| Formula | Space group | Functional | Remark | Mean electron mass [m_e] |
|---|---|---|---|---|
| NiPbH$_{6}$ | R$\bar{3}$m | EV93 | - | 0.44 |
| AlGeP | P3m1 | r²SCAN | - | 0.35 |
| KYIn2Cl6 | R3 | SCAN | - | 0.97 |
| CBr$_{4}$N$_{2}$S$_{3}$ | Pna2$_{1}$ | r2SCAN+D4 | doubtful | 6.09 |